Computed values

Within ωB97X-D3(BJ), gaseous iPr-fmd⁺ (singlet, rearranged, cation of: the neutral radical of the N,N'-diisopropylformamidinato ligand) is found to have an algebraically smallest Hirshfeld charge of an individual nitrogen atom of -0.13 e and a maximum Hirshfeld partial charge among the N atoms of 0.02 e.